Al<sub>8</sub>Fe<sub>9</sub>Nd<sub>2</sub> (space group #166) / r2SCAN (remark: 4f moments left out; the magnetic order is undecided) / maximum local moment m<sub>max</sub> 2.50 Bohr magnetons / volume magnetization μ<sub>0M</sub> 0.77 T / magnitude of the spin polarisation P at the Fermi energy 5 % / energy by which FM order is favored over the best competing order 0.0 meV per magnetic atom
Mo<sub>2</sub>NbO<sub>6</sub> (space group #136) / r2SCAN / mass per unit volume 6.11 g cm⁻³ / energy above the convex hull of competing phases 54 meV per atom / cohesive energy (E<sub>coh</sub>) 6.16 eV atom⁻¹ / Fermi-level density of states 0.07 per eV per atom
ZrTaRu2 (space group Fm-3m), (110) surface / r2SCAN+rVV10 / work function Φ 4.4 eV
Co2O3 (space group C2/m) / r2SCAN+U / bulk elastic modulus 145 GPa
SnVO4 (space group Cmmm) / r2SCAN+rVV10 / shear elastic modulus 117 GPa / Young's modulus of elasticity 301 GPa
K8Tl3Nb2O6F9 (space group I4/mmm) / r2SCAN / mass per unit volume 4.52 g cm⁻³ / energy above the convex hull of competing phases 27 meV per atom / cohesive energy (E<sub>coh</sub>) 4.44 eV atom⁻¹
WMg<sub>2</sub>O<sub>6</sub> (space group #15) / r2SCAN+U (remark: the magnetic order is undecided) / net magnetic moment μ 0.0 μ_B/atom
rhombohedral indium zinc sulfide / r2SCAN+rVV10 / ΔH<sub>f</sub> -0.8 eV atom⁻¹
Nb<sub>3</sub>AsS<sub>6</sub> (space group #193) / r2SCAN / shear elastic modulus 57 GPa / Young's modulus of elasticity 140 GPa
ThMgN<sub>2</sub> (space group #74) / r2SCAN / net magnetic moment μ 0.0 μ_B/atom
SnBiSbTe (space group R3m) / r2SCAN+rVV10 / mass per unit volume 7.35 g cm⁻³ / energy above the convex hull of competing phases -7 meV per atom / cohesive energy (E<sub>coh</sub>) 2.98 eV atom⁻¹
KGe<sub>30</sub>MoTe<sub>8</sub>Se<sub>24</sub> (space group #8) / r2SCAN+rVV10 / mean atomic volume 25 Å^3/atom
V6Ni16Si7 (space group Fm-3m) / r2SCAN / mean atomic volume 11 Å^3/atom
perovskite strontium molybdenum trioxide (space group #221) / r2SCAN / shear elastic modulus 87 GPa / Young's modulus of elasticity 227 GPa [expt.: shear modulus 70 GPa (cubic perovskite)]
Ga<sub>4</sub>SbAsP<sub>2</sub> (space group #7) / HSE06 / calculated minimum direct band gap 1.51 eV / calculated fundamental gap including spin–orbit effects 1.41 eV
Sr3Ge2Sb4 (space group P21/c) / r2SCAN, harmonic / lowest zone-center optical phonon frequency from r2SCAN (imaginary modes shown as negative) 41 cm-1 / highest q = 0 phonon frequency from the analytic part of the r2SCAN dynamical matrix 249 cm-1 / minimum r2SCAN phonon frequency at cell-doubling zone-boundary points (negative if imaginary) 25 cm-1 / softest unstable phonon frequency calculated with the r2SCAN functional (negative, or 0 if there is none) 0 cm-1 / ω<sub>max</sub> (r2SCAN) 249 cm-1 / r²SCAN mean phonon frequency 115 cm-1
CoGeTeO<sub>6</sub> (space group #102) / r2SCAN / net magnetic moment μ 0.0 μ_B/atom
InHg<sub>2</sub>CuS<sub>4</sub> (space group #31) / r2SCAN / ΔH<sub>f</sub> -0.4 eV atom⁻¹
Ir<sub>3</sub>B (space group #194) / r2SCAN / ΔH<sub>f</sub> -0.1 eV atom⁻¹
CaSrN (space group #166) / vdW-DF-cx / net magnetic moment μ 0.0 μ_B/atom
SnK<sub>2</sub>F<sub>4</sub> (space group #9) / r2SCAN / net magnetic moment μ 0.0 μ_B/atom
MgSb<sub>2</sub>S<sub>4</sub> (space group #12) / HSE06 / calculated minimum direct band gap 2.49 eV / calculated fundamental gap including spin–orbit effects 2.06 eV
Al<sub>2</sub>Zn<sub>9</sub>Ba<sub>8</sub>Si<sub>35</sub> (space group #146) / r2SCAN / energy above the convex hull of competing phases 16 meV per atom / Fermi-level density of states 0.27 per eV per atom
Mg4TiPd5 (space group Cmmm), (010) surface / r2SCAN / work function Φ 4.1 eV